## Ru2Pd3Sb5 in Pnma
r2SCAN+rVV10 results
crystal density: 9.63 g/cm^3
E_hull (compound itself excluded from the hull): 44 meV atom⁻¹
E_coh: 4.39 eV atom⁻¹
electronic DOS g(E_F): 0.45 per eV per atom

## orthorhombic GeWO4 in Pnna, orthorhombic
B3LYP results
theoretical energy band gap: 3.20 eV

## tetragonal Ac4NiMn3O12 in P4/mnc, tetragonal
r2SCAN+U results
net magnetization: 0.65 μ_B/atom

## monoclinic VPO5 in C2/m, monoclinic
DFT-r2SCAN results
ΔE_f: -2.22 eV atom⁻¹
experiment: VPO5 (phase not stated): formation enthalpy = -1658.5 kJ/mol (298 K)

## trigonal TiTaCr in P3m1, trigonal
DFT-r2SCAN results
theoretical energy band gap: 0.00 eV

## orthorhombic AgBiRuO4 in Pnma, orthorhombic
r2SCAN+rVV10 results
ΔE_f: -0.99 eV atom⁻¹

## rhombohedral ScSnO2 in R-3m, rhombohedral
DFT-r2SCAN results
K_0: 128 GPa

## orthorhombic Ta5N3 in Cmc2_1, orthorhombic
DFT-r2SCAN results
net magnetization: 0.00 μ_B/atom

## YIG (Y3Fe5O12), (110) face
r2SCAN+U results
E_surf: 1.86 J/m2

## AlTiSe3 in P21/m
r2SCAN+U+rVV10 results
ΔE_f: -1.12 eV atom⁻¹

## tetragonal Ba2CuTiN3 in P4/nmm, tetragonal
DFT-r2SCAN results
ΔE_f: -1.03 eV atom⁻¹

## Sc2GaTiO6 in P63/mmc
r2SCAN+U results
net magnetization: 0.00 μ_B/atom

## TiWS4 in P2
r2SCAN+rVV10 results
remark: the magnetic order is undecided
net magnetization: 0.01 μ_B/atom

## BaWS4 in I41/a
r2SCAN+rVV10 results
remark: the crystal is unstable
energy released on O2 uptake: 6.70 eV per molecule

## trigonal NaNb6Se8 in P-3, trigonal
DFT-r2SCAN results
shear modulus: 51 GPa
E-modulus: 126 GPa

## orthorhombic Li2Nb3O3 in Amm2, orthorhombic
DFT-r2SCAN results
crystal density: 6.40 g/cm^3
E_hull (compound itself excluded from the hull): 70 meV atom⁻¹
E_coh: 5.79 eV atom⁻¹
electronic DOS g(E_F): 0.28 per eV per atom